First-principles data

1. Al2InGaP4 (P-42m, No. 111): rSCAN hole mass (harmonic mean over directions) 0.300 m_e
2. Ge5STe4 (Cm, No. 8): GGA-PBEsol hole mass (harmonic mean over directions) 0.050 m_e